| Formula | Case | Functional | Remark | Result |
|---|---|---|---|---|
| bare (010)-oriented β-Ga2O3 surface | N atom (in C2H6N; bonded to 2 C, and to 2 Ga of the surface) of the adsorbed product of the step SiMe3(NMe2) → SiMe3* + NMe2*, areal coverage of 0.73 per square nanometer | r2SCAN ΔSCF on r2SCAN+rVV10 geometries | not checked against measurements; the surface is metastable, as it has a lower form; the product may have lower forms | core-level N 1s binding-energy shift (relative to N bonded to 2 C and Si in gaseous SiMe3(NMe2)) 1.17 eV; initial-state part of the N 1s shift (relative to N bonded to 2 C and Si in gaseous SiMe3(NMe2)) 2.95 eV; final-state (screening) part of the N 1s shift (relative to N bonded to 2 C and Si in gaseous SiMe3(NMe2)) -1.78 eV |
| amorphous indium zinc oxide with an atomic In:Zn ratio of 2:1 | Zn atom (bonded to 4 O at 1.88 to 2.05 Å), defect-free, melt-quenched sample 1 | r2SCAN with semicore states | such values missed their lab check; a learned potential made the glass; the sign means little, as η is near 1 | quadrupole coupling C_Q of ⁶⁷Zn 20.8 MHz |